1. orthorhombic Pt$_4$Zn$_3$Al [Fmmm, #69]: GGA-PBEsol volume 14.0 Å³ per atom
2. monoclinic Ga$_3$SiSn$_4$Bi$_4$ [Cm, #8]: r²SCAN volume 26.9 Å³ per atom
3. Rb2AgCoCl6 [P-3m1]: r²SCAN volume 27.3 Å³ per atom
4. orthorhombic Nb$_3$W$_6$TaMo$_2$ [Immm, #71]: PET-OMat-S (machine-learned potential) volume 16.7 Å³ per atom
5. KNa2Au3P2 [R-3m]: vdW-DF-cx volume 23.2 Å³ per atom
6. MgRuNiGa [F-43m]: MACE-MPA-0 (machine-learned potential) volume 13.8 Å³ per atom
7. orthorhombic Y$_3$AlSe$_2$ [Immm, #71]: GGA-PBEsol volume 24.1 Å³ per atom
8. Ni3PtAg5 [Imm2]: SevenNet-l3i5 (machine-learned potential) volume 15.5 Å³ per atom